DFT results

When ordered K0.5Na1.5O (space group #115) is calculated with HSE, the computed smallest direct gap is 3.435 eV and the hole mass (harmonic mean over directions) is 4.255 m_e.